First-principles data

| Crystal | Symmetry | Theory | Result |
|---|---|---|---|
| Ti4TaRh5 | P4/mmm | r²SCAN | relative change in magnetic moment per unit volumetric strain, (dM/M)/(dV/V) 3.66; B 212 GPa |
| In₈Mg₂Ca | C2/m, monoclinic | r²SCAN | reflectance (λ = 450 nm) 84 %; reflectance (λ = 550 nm) 84 %; reflectance (λ = 633 nm) 85 %; reflectance (λ = 650 nm) 85 % |
| MnNi4Zn5 | P4/mmm | r²SCAN | shortest Ni–Zn bond length 2.48 Å; shortest Mn–Zn bond length 2.71 Å |
| Co₂SrO₄ | P2₁/m, monoclinic | r2SCAN+U | mean Bader charge on strontium atoms 1.59 e; mean Bader charge on cobalt atoms 1.50 e; mean Bader charge on oxygen atoms -1.15 e |